DFT results

PBE run on Na₂Hf₂O₅ (space group P4/mmm, no. 123) finished: volume = 14.4 Å³/atom